Compound & Space group & Method & Valence-band split-off energy [eV] & Spin splitting ΔE$_{VB}$ [meV] & VB spin-splitting coefficient α [eV Å] & CB spin splitting [meV] \\
\hline
orthorhombic Se5 Sr2 Zn1 Zr1 & Cmc2$_{1}$, orthorhombic & r2SCAN + SOC & 0.31 & 4 & 0.17 & 0.00 \\